Calculated properties

We ran HSE06 hybrid DFT on a neutral nitrogen vacancy defect (next to 1 Al and 3 Ga) in Al3 As1 Ga1 N3 [P3m1] (32-atom cell, from the pure elements) (remark: doubtful: it includes the strain energy of another functional's geometry) and found that its defect formation energy is 3.8 eV.
When the (10-10) surface of Nb2Co3Sn [P63/mmc] (4.3 Å film) is calculated with r2SCAN+rVV10, the γ_surf is 2.7 J/m².
When a (100) surface slab of Al1 Ir4 (about 9 Å thick ({310} on the underlying cubic axes)) is calculated with vdW-DF, the mean density of states in a window of roughly ±0.2 eV centred on E_F is 0.885 states/eV per atom.
We ran rVV10 on a tantalum-for-niobium substitution (next to 6 S) in Nb2 Pt3 S6 Se4 [P3m1] (1 in 6) and found that its mean density of states in a window of roughly ±0.4 eV centred on E_F is 0.350 states/eV per atom.
When a (101) surface slab of Ca3 La4 (about 11 Å thick ({771} on the underlying cubic axes), with Sr for the outermost Ca) is calculated with DFT (PBEsol), the mean density of states in a window of roughly ±0.2 eV centred on E_F is 1.520 states/eV per atom.
We ran AM05 on Al1 Au3 Ca2 Ga4 [C222] and found that its mean density of states in a window of roughly ±0.4 eV centred on E_F is 0.402 states/eV per atom.
When Ba2 Ge1 N4 Si1 [I4̄] is calculated with HSE06 hybrid DFT, the D_calc is 5.989 g cm⁻³, the mean nearest-neighbour (NN) spacing is 2.023 Å, the mean Si–neighbor distance (4 nearest neighbors) is 1.756 Å and the mean Ge–neighbor distance (4 nearest neighbors) is 1.864 Å.
We ran PET-OMat-S (machine-learned potential) on A15 Ta₃Si and found that its B_0 is 195 GPa.
When a neutral interstitial oxygen atom in Co6 Ir1 Ni1 [P6̄m2] (24-atom cell) is calculated with DFT (PBEsol), the max. displacement of host atoms is 0.299 Å.
When La1 O8 Ta2 Y1 [C2] is calculated with vdW-DF-cx, the hole effective mass (harmonic mean over directions) is 2.048 m_e and the energy relative to the composition-weighted average of YTaO₄ and LaTaO₄ in their C2/c forms is 13.11 meV atom⁻¹.
When Ni1 Pt1 V3 [Cmcm] is calculated with SOGGA, the mean density of states in a window of roughly ±0.4 eV centred on E_F is 0.898 states/eV per atom.
We ran PBEsol+D3(BJ) on a neutral Ag interstitial in NaAg2SbBr6 [R3] (30-atom cell, from the pure elements) (remark: doubtful: it includes the strain energy of another functional's geometry) and found that its defect formation energy is 1.7 eV.
When a neutral oxygen vacancy defect in Al1 La2 O1 Sr1 [P4/mmm] (30-atom cell, from the pure elements) is calculated with SevenNet-l3i5 (machine-learned potential), the defect formation energy is 6.3 eV.
We ran DFT (PBEsol) on the Ni1 Y2 Zn1 (110) surface [Fm3̄m] (4.8 Å film) and found that its γ_surf is 1.1 J/m².
When the Co1 Fe4 Si1 (101) surface [P4/mmm] (10.6 Å film) is calculated with DFT (PBEsol), the γ_surf is 2.9 J/m².
When the Na2 O6 Te1 Zr1 (112̄0) surface [R3̄] (8.3 Å film) is calculated with HSE06 hybrid DFT, the theoretical smallest direct gap is 3.691 eV.
When Hf2 O8 Si1 Sn1 [Imm2] is calculated with SevenNet-l3i5 (machine-learned potential), the ΔH_f is -2.7 eV/atom.
We ran r2SCAN+rVV10+SOC on the (110) surface of Pb4SnS5 [C2/m] (7.8 Å film) and found that its CBM depth below vacuum is 3.7 eV.
We ran DFT (PBEsol) on a neutral Ti vacancy in Ti2Ir2In [P4/mbm] (30-atom cell, from the pure elements) and found that its defect formation energy is 3.8 eV.
When the Al1 Au1 Ca1 Mg1 (110) surface [C2/m] (8.1 Å film) is calculated with DFT-LDA, the work function Φ is 4.1 eV.
When a neutral nitrogen vacancy defect (next to 1 Cu) in Cu1 La3 N3 [P4/mmm] (28-atom cell) is calculated with DFT-LDA, the mean density of states in a window of roughly ±0.4 eV centred on E_F is 0.292 states/eV per atom.
We ran r2SCAN meta-GGA on a neutral sulfur vacancy defect in Be2 S1 Se5 Zn4 [P3m1] (48-atom cell, from the pure elements) and found that its defect formation energy is 4.3 eV.
When the Al3 Ga1 La1 (100) surface [I4mm] (6.4 Å film) is calculated with r2SCAN meta-GGA, the work function Φ is 4.0 eV.
When In1 S3 Y1 [Cm] is calculated with HSE06+D3, the cell parameter a is 6.929 Å, the cell length b is 3.998 Å, the unit cell dimension c is 9.214 Å, the D_calc is 3.902 g cm⁻³, the mean nearest-neighbour (NN) spacing is 2.517 Å and the mean nearest-neighbor distance d_NN(S) is 2.516 Å.
We ran r2SCAN+rVV10 on a nanosheet of Mn1 O8 Pt3 [R3̄m] (2 layers) (remark: not the ground state) and found that its E_vac − E_VBM is 7.5 eV.
We ran DFT (PBEsol) on Sn substituting for In (site 2 of 5) in In5Al2PAs6 [Imm2] (1 in 10) and found that its ΔE_sub is 0.9 eV.
When a (110) film of RhZn (about 10 Å thick, with Ni for the outermost Rh) is calculated with HSE06 hybrid DFT, the mean density of states in a window of roughly ±0.2 eV centred on E_F is 0.338 states/eV per atom.
When the Si1 Sn1 (001) surface [P4₃22] (8.9 Å film, hydrogen-capped) is calculated with vdW-DF-cx, the CBM depth below vacuum is 3.6 eV.
We ran DFT-LDA on the Cd2 S2 Te1 Zn1 (112̄0) surface [P3m1] (4.1 Å film) and found that its E_vac − E_VBM is 6.0 eV.
We ran HSE06+D3(BJ) on a silver-for-antimony substitution in Sb2 Se2 Te1 [R3̄m] (1 in 14) (remark: doubtful) and found that its ΔE_sub is 0.4 eV.
We ran r2SCAN+SOC on a cadmium-for-zinc substitution (site 1 of 3) in Sr1 Zn11 [I4₁/amd] (1 in 22) (remark: doubtful: it includes the strain energy of another functional's geometry) and found that its ΔE_sub is 0.0 eV.
When the Ca3 Ni2 Sn4 (010) surface [C2/m] (6.8 Å film) is calculated with HSE06 hybrid DFT, the theoretical bandgap energy is 0.0 eV.